{"compound": "a free-standing (100) film of 6 cation layers cut from polar orthorhombic (Pca21) HfO2", "system": "polar axis c, 1×2 cell, bare, doped with 1 Ba for Hf and 1 O vacancy per 51 Å² cell, dopants in the outermost cation layer", "method": "PBEsol on r2SCAN+rVV10 geometries", "remark": "the same calculation in r2SCAN+rVV10 missed its lab check; the doped film is only metastable", "ΔE_seg(Ba) relative to the central layer, negative favors segregation [eV per Ba]": -2.791}